Calculated properties

BaSrTiTe2Se2 (P21) by HSE06 hybrid DFT => formation energy per atom -1.6 eV atom⁻¹
monoclinic Mg2Zn2Se3S (Pc, no. 7) by GGA-PBEsol => volume per atom 23 Å³/atom
rhombohedral Zn2AlIn3O8 (R-3m, no. 166) by GGA-PBEsol => orientationally averaged electronic relative permittivity ε_r,∞ 4.452, direction-averaged n(0) 2.110, signed birefringence (n_ε − n_ω) -0.015
InAlGe2 (P4/mmm), on the lattice of InAlSn2 by r2SCAN meta-GGA => frequency of the lowest Γ-point optical mode (negative values denote imaginary frequencies) -34.47 cm⁻¹
trigonal CdZn2S3 (P31m, no. 157) by PET-OMat-S (machine-learned potential) => volume per atom 22 Å³/atom
orthorhombic ordered Mg0.5Cd0.5Te (Pmn21, no. 31) by BLYP => formation energy per atom -0.8 eV atom⁻¹
Ga3AlBi3As (Pm) by HSE06 hybrid DFT => volume per atom 30 Å³/atom
hexagonal Ti3C2Ta (P63/mmc, no. 194) by HISS => calculated band gap E_g 0.0 eV
trigonal CsTiO6Cl (P312, no. 149), -1.2% biaxial strain in the (0001) plane by HSE06 hybrid DFT => calculated lowest direct band-gap energy E_dir 3.164 eV
monoclinic P2S (C2/m, no. 12) by rVV10 => Γ-point frequency of the computational cell's topmost phonon branch 502.9 cm⁻¹
hexagonal KInO2 (P63/mmc, no. 194) by GGA-PBEsol => ε(0) 10
orthorhombic Ga4PNSb2 (Amm2, no. 38) by GGA-PBEsol => formation energy per atom 0.0 eV atom⁻¹
n = 3 Ruddlesden–Popper Sr4Ti3O10, +0.5% biaxial strain in the (001) plane by TM => calculated lowest direct band-gap energy E_dir 2.270 eV
InGaTe3 (Cmc21) by rVV10 => frequency of the lowest Γ-point optical mode (negative values denote imaginary frequencies) 21.93 cm⁻¹
cubic Ba6SnS8 (Fm-3m, no. 225) by DFT-LDA (remark: doubtful: it includes the strain energy of another functional's geometry) => formation energy per atom -1.8 eV atom⁻¹
rhombohedral Ag2SnSb2 (R-3m, no. 166), on the lattice of Au2SnSb2 by r2SCAN meta-GGA => average nearest-neighbour interatomic distance 2.853 Å, ⟨d_NN⟩ (Ag site, 6-fold coordination) 2.856 Å
Ba2SrGa2AsP3 (Cm) by HSE06 hybrid DFT => formation energy per atom -1.0 eV atom⁻¹
orthorhombic Sr2OBr2 (Ibam, no. 72) by SevenNet-l3i5+D3(BJ) (machine-learned potential) => formation energy per atom -2.6 eV atom⁻¹
PNO (P32) by GGA-PBEsol => volume per atom 11 Å³/atom
Li3InAl2Se6 (I-4) by DFT-LDA => average electron effective mass 0.26 m_e
Ti3InO (Pm-3m) by r2SCAN meta-GGA => volume per atom 15 Å³/atom
Ta2Mo2CN3 (Pm) by GGA-PBEsol => frequency of the lowest Γ-point optical mode (negative values denote imaginary frequencies) 169.2 cm⁻¹, λ 0.271, electron mean free path λ (300 K) 9.279 nm
tetragonal LaCuAl3 (I4mm, no. 107), on the lattice of LaAuAl3 by r2SCAN meta-GGA => ρλ figure of merit for c-axis transport 25.40 10⁻¹⁶ Ω m²
monoclinic Sc2SnSe4 (C2/m, no. 12) by optB88-vdW => calculated band gap E_g 0.3 eV